Q: What does r²SCAN+U give for TiO in P-62m?
A: The shear modulus G is 134 GPa and the modulus of elasticity in tension is 325 GPa.